Compound, System, Theory, Remark, Anharmonic vibrational frequency in the Morse approximation [cm⁻¹]
hydroxylated α-Al2O3(0001) (15.3 bridging OH/nm²), "band of the O-H stretch of hydrogen-bonded OH bonded to two Al (one mode per cell) at the reacting site before the step O-H* + O-SiMe2(NMe2)* → (O)2SiMe2* + HNMe2 (earlier: SiMe2(NMe2)2 binds at O-H and loses NMe2 as HNMe2), supercell cross-section 1.4 nm²", r²SCAN+rVV10, such values missed their lab check in r2SCAN+rVV10; rough for a hydrogen-bonded group, 2857
alpha-cristobalite SiO2 (101) surface carrying 4.9 × 10¹⁴ single silanols/cm², "band of the O-H stretch of weakly hydrogen-bonded OH bonded to Si (the lower in wavenumber of 2 such; one mode per cell) at the reacting site before the step O-H* + Ru(EtCp)(dmpd) → O-Ru(dmpd)* + EtCpH (dmpd = 2,4-dimethylpentadienyl), supercell cross-section 1.6 nm²", r²SCAN+rVV10, such values missed their lab check in r2SCAN+rVV10; rough for a hydrogen-bonded group, 3500
amorphous Si3N4 surface terminated with 4.3 NH2 and 4.3 NH groups per nm², "band of the symmetric N-H stretch of hydrogen-bonded NH2 bonded to Si (one mode per cell) at the reacting site after the step N-H* + HfCl4 → N-HfCl3* + HCl, supercell cross-section 1.2 nm²", r²SCAN+rVV10, "such values missed their lab check in r2SCAN+rVV10; one small patch, and a learned potential made the glass; the product may have lower forms; rough for a hydrogen-bonded group", 3325
"hydroxylated hexagonal La2O3(0001), with 10.0 OH per nm²", "band of the O-H stretch of hydrogen-bonded OH bonded to three La (one mode per cell) at the reacting site after the step O-H* + MoO2Cl2 → O-MoO2Cl* + HCl, 1.2 nm² cell", r²SCAN+rVV10, such values missed their lab check in r2SCAN+rVV10; one of several forms of this termination; the product may have lower forms; rough for a hydrogen-bonded group, 3550